DFT results

With PBE0-D3(BJ)//ωB97X-D3(BJ), we obtain for Br-atom loss on electron ionization of gaseous AsCl2Br (products: AsCl2⁺ + Br + 2 e⁻) (remark: not checked against measurements) a thermochemical threshold at 0 K of 11.28 eV. Calculations on the gas-phase dissociative electron attachment e⁻ + SiCl3(OMe) → SiCl3⁻ + OCH3 with ωB97M-V//ωB97X-D3(BJ) (remark: not checked against measurements) yield a thermochemical threshold at 0 K of 2.00 eV. Calculations on the gas-phase dissociative electron attachment e⁻ + SnEt2Cl → SnEtCl + C2H5⁻ with B2GP-PLYP-D3(BJ)//ωB97X-D3(BJ) (remark: not checked against measurements) yield a thermochemical threshold at 0 K of 1.52 eV. With r2SCAN-D4//ωB97X-D3(BJ), we obtain for the gas-phase ion-pair dissociation e⁻ + MnO2F → MnOF⁺ + O⁻ + e⁻ (remark: not checked against measurements; a ground state's spin is unsure) a thermochemical threshold at 0 K of 13.14 eV.